First-principles data

## TiHf2C2N (I4mm, tetragonal), -4.5% strain along [110], no Poisson relaxation
PBEsol results
mean distance to the nearest neighbour: 2.137 Å
shortest distance from N to its first shell of neighbours: 2.137 Å
longest distance from N to its first shell of neighbours: 2.330 Å